{"compound": "NiTaNb2W4 intermetallic", "space_group": "C2/m", "system": "under biaxial strain of -3% in the (001) plane", "method": "PET-OMAD-S (machine-learned potential)", "energy relative to the unstrained cell [meV/atom]": 32.40, "mean in-plane stress, positive in tension [GPa]": -11.26}
{"compound": "Rh3Co intermetallic", "space_group": "Pm-3m", "system": "[110] axis strained uniaxially by +1.5%", "method": "r2SCAN meta-GGA", "remark": "doubtful", "energy relative to the unstrained cell [meV/atom]": 4.350, "uniaxial stress, positive in tension [GPa]": 3.706}
{"compound": "ordered TiNiGe0.25Si0.75", "space_group": "Pm", "system": "under uniaxial strain of +1% in the [100] direction, other dimensions fixed", "method": "PET-OMat-S (machine-learned potential)", "energy relative to the unstrained cell [meV/atom]": 1.001, "uniaxial stress, positive in tension [GPa]": 2.386}
{"compound": "Cu7Cd intermetallic", "space_group": "Fm-3m", "system": "[001] axis strained uniaxially by +0.75%", "method": "GFN1-xTB (tight binding)", "energy relative to the unstrained cell [meV/atom]": -0.055, "uniaxial stress, positive in tension [GPa]": -0.068}
{"compound": "BaSrCuP2", "space_group": "Cmc21", "system": "+2% biaxial strain in the (001) plane, other dimensions held", "method": "PET-OMAD-S (machine-learned potential)", "energy relative to the unstrained cell [meV/atom]": 6.838, "mean in-plane stress, positive in tension [GPa]": 1.971}
{"compound": "Ba2LaTaO6 (barium lanthanum tantalum oxide)", "space_group": "P2_1/c", "system": "under biaxial strain of -1.2% in the (010) plane", "method": "DFT (PBEsol)", "energy relative to the unstrained cell [meV/atom]": 3.400, "mean in-plane stress, positive in tension [GPa]": -2.740}
{"compound": "ordered ZnSiP0.5SbAs0.5", "space_group": "C2", "system": "under biaxial strain of +3% in the (001) plane", "method": "DFT (PBEsol)", "energy relative to the unstrained cell [meV/atom]": 15.28, "mean in-plane stress, positive in tension [GPa]": 3.419}
{"compound": "YAlCl6", "space_group": "C2", "system": "+2% biaxial strain in the (001) plane", "method": "rev-vdW-DF2", "energy relative to the unstrained cell [meV/atom]": 2.984, "mean in-plane stress, positive in tension [GPa]": 1.144}
{"compound": "Cd6S2Se3Te", "space_group": "Cm", "system": "+1.6% biaxial strain in (001), no Poisson relaxation", "method": "MACE-MPA-0 (machine-learned potential)", "energy relative to the unstrained cell [meV/atom]": 4.178, "mean in-plane stress, positive in tension [GPa]": 1.351}
{"compound": "Nb4Co3Ni3Cu2 intermetallic", "space_group": "Pm", "system": "under biaxial strain of +0.8% in the (001) plane", "method": "HSE06 hybrid DFT", "energy relative to the unstrained cell [meV/atom]": 1.680, "mean in-plane stress, positive in tension [GPa]": 2.707}
{"compound": "Ti2PtNiSi2", "space_group": "R3m", "system": "+1.2% uniaxial strain along [11-20]", "method": "SCAN+rVV10", "energy relative to the unstrained cell [meV/atom]": 1.724, "uniaxial stress, positive in tension [GPa]": 2.889}
{"compound": "ordered In0.25Al0.5Ga0.25Sb0.75As0.25", "space_group": "Pm", "system": "under biaxial strain of +1% in the (001) plane", "method": "r2SCAN meta-GGA", "energy relative to the unstrained cell [meV/atom]": 1.966, "mean in-plane stress, positive in tension [GPa]": 1.091}
{"compound": "MnCo4Te6 (manganese cobalt telluride)", "space_group": "R-3", "system": "-3% biaxial strain in (0001), no Poisson relaxation", "method": "PET-OMat-S (machine-learned potential)", "remark": "not the ground state", "energy relative to the unstrained cell [meV/atom]": 21.80, "mean in-plane stress, positive in tension [GPa]": -6.300}
{"compound": "cubic perovskite SrTiO3", "system": "under biaxial strain of +1.2% in the (111) plane", "method": "DFT (PBEsol)", "energy relative to the unstrained cell [meV/atom]": 3.949, "mean in-plane stress, positive in tension [GPa]": 4.360}
{"compound": "CoNi6Sb (cobalt nickel antimonide)", "space_group": "P4/mmm", "system": "under biaxial strain of +0.5% in the (110) plane", "method": "PET-OMat-S (machine-learned potential)", "energy relative to the unstrained cell [meV/atom]": 0.530, "mean in-plane stress, positive in tension [GPa]": 1.415}
{"compound": "In2Al4PSb5", "space_group": "Cm", "system": "under biaxial strain of -2.4% in the (001) plane", "method": "r2SCAN meta-GGA", "energy relative to the unstrained cell [meV/atom]": 13.41, "mean in-plane stress, positive in tension [GPa]": -3.104}
{"compound": "A15 Nb3Si", "space_group": "Pm-3n", "system": "+1.2% biaxial strain in the (111) plane", "method": "PET-OMat-S (machine-learned potential)", "energy relative to the unstrained cell [meV/atom]": 3.837, "mean in-plane stress, positive in tension [GPa]": 3.011}
{"compound": "TiCo7 intermetallic", "space_group": "P-6m2", "system": "under biaxial strain of -0.75% in the (0001) plane", "method": "SevenNet-0 (machine-learned potential)", "energy relative to the unstrained cell [meV/atom]": 1.373, "mean in-plane stress, positive in tension [GPa]": -2.651}
{"compound": "Ga6P2AsSb3", "space_group": "P3m1", "system": "under biaxial strain of -1% in the (0001) plane", "method": "DFT-LDA", "energy relative to the unstrained cell [meV/atom]": 2.447, "mean in-plane stress, positive in tension [GPa]": -1.558}
{"compound": "Y2SeO6", "space_group": "I-42m", "system": "-3% biaxial strain in the (110) plane", "method": "DFT (PBEsol)", "energy relative to the unstrained cell [meV/atom]": 20.96, "mean in-plane stress, positive in tension [GPa]": -8.463}
{"compound": "Nb3Mo2Ru intermetallic", "space_group": "Cmmm", "system": "under biaxial strain of -0.75% in the (001) plane", "method": "PET-OMAD-S (machine-learned potential)", "energy relative to the unstrained cell [meV/atom]": 2.332, "mean in-plane stress, positive in tension [GPa]": -3.145}
{"compound": "CuAg5 intermetallic", "space_group": "Cmmm", "system": "under biaxial strain of +1.5% in the (001) plane", "method": "r2SCAN meta-GGA", "energy relative to the unstrained cell [meV/atom]": 1.344, "mean in-plane stress, positive in tension [GPa]": 0.746}
{"compound": "LaSc3Co4Ge2Si2", "space_group": "I4mm", "system": "under biaxial strain of -3% in the (001) plane", "method": "SevenNet-0 (machine-learned potential)", "energy relative to the unstrained cell [meV/atom]": 11.66, "mean in-plane stress, positive in tension [GPa]": -3.669}
{"compound": "Ag8In3Sn intermetallic", "space_group": "R3m", "system": "[0001] axis strained uniaxially by +1%", "method": "PET-OMat-S (machine-learned potential)", "energy relative to the unstrained cell [meV/atom]": 0.497, "uniaxial stress, positive in tension [GPa]": 0.752}